Calculated properties

r2SCAN meta-GGA predicts that ordered ZnSe$_{0.75}$S$_{0.25}$ (space group I$\bar{4}$2m) has an E$_f$ of -0.88 eV/atom.
r2SCAN+U predicts that MnO$_8$P$_2$Sn (space group C2/m) has an E$_f$ of -2.35 eV/atom.
r2SCAN+rVV10 gives BeTe$_2$Zn (space group I$\bar{4}$2d) an E$_f$ of -0.49 eV/atom.
r2SCAN meta-GGA predicts that C$_2$OTi$_4$ (space group C2/m) has an E$_f$ of -1.40 eV/atom.
r2SCAN meta-GGA predicts that Ti4VBi2 (space group I4/mcm) has an E$_f$ of -0.22 eV/atom.
r2SCAN meta-GGA predicts that W2Si (space group Fddd) has an E$_f$ of -0.16 eV/atom.
r2SCAN meta-GGA predicts that L21 Cu$_2$InZr has an E$_f$ of -0.28 eV/atom.
HSE06 hybrid DFT predicts that lanthanum yttrium oxide (LaYO$_3$) (space group Ibca) has an E$_f$ of -3.59 eV/atom.
r2SCAN+rVV10 predicts that La4N2Cl (space group R-3m) has an E$_f$ of -1.54 eV/atom.
r2SCAN meta-GGA predicts that ordered Hf$_{0.5}$Zr$_{0.5}$O$_2$ (space group P2$_1$/c) has an E$_f$ of -3.72 eV/atom.
r2SCAN meta-GGA gives NiZn$_4$Zr (space group Cmcm) an E$_f$ of -0.25 eV/atom.
r2SCAN meta-GGA predicts that Co$_2$Ga$_2$Ge (space group P$\bar{3}$m1) has an E$_f$ of -0.15 eV/atom.
r2SCAN meta-GGA gives RbCaH3 (space group Pm-3m) an E$_f$ of -0.50 eV/atom.
r2SCAN+rVV10 predicts that Cs$_2$S$_4$Te (space group C2/m) has an E$_f$ of -0.79 eV/atom.
HSE06+D3 predicts that defect chalcopyrite cadmium indium telluride has an E$_f$ of -0.42 eV/atom.
r2SCAN meta-GGA predicts that Al$_3$O$_5$Y$_{12}$ (space group Ia$\bar{3}$d) has an E$_f$ of -1.65 eV/atom.